DFT results

compound  case  method  remark  core-level Cu 2p3/2 binding energy (from the Fermi level, calibrated to one measured line) [eV]  core-level Cu 2p3/2 binding-energy shift (relative to the substrate's own line) [eV]
pristine Cu(111)  surface Cu atom (bonded to 9 Cu, and to Co of the adsorbate; level with the adsorbate-free surface's top heavy atom) beside intact adsorbed CoCp(CO)2, coverage 1.14 per nm²  RPBE ΔSCF on r2SCAN+rVV10 geometries  its lab check passed, but had no case like this  932.60  -0.21